Calculated properties

acac ligand loss from Al(CH₃CH(CH₂)CH₃)2(acac)* to give Al(CH₃CH(CH₂)CH₃)2* and acac* on the Al/Co termination of CoAl(110), acac: acetylacetonate by harmonic transition-state theory on rev-vdW-DF2 (remark: this method missed its lab check on barriers; the program warned about an electronic state; DFT didn't follow the whole path) → log10 of the forward rate constant in s⁻¹ (200 °C) 3.4, log10 of the forward rate constant in s⁻¹ (300 °C) 5.1, log10 of the forward rate constant in s⁻¹ (400 °C) 6.2, log10 of the backward rate constant in s⁻¹ (300 °C, per site at unit coverages) 4.9, log10 of the reaction probability per collision from the gas (300 °C) 0.0